According to r2SCAN+rVV10, K<sub>3</sub>Sr<sub>5</sub>Sm<sub>4</sub>AsS<sub>11</sub> in Pmma (remark: 4f moments left out) has a net magnetization of 0.00 μB/atom. At the r2SCAN+rVV10 level, Ga<sub>2</sub>SiTe in P-4m2 shows a volume per atom of 25.4 Å³ per atom. According to r2SCAN, the (11-20) surface of TlMo(PO4)3 in R-3 has an E<sub>surf</sub> of 0.80 J/m^2. At the HSE06 level, NaSnN in P6<sub>3</sub>mc shows a computed minimum direct band gap of 2.24 eV.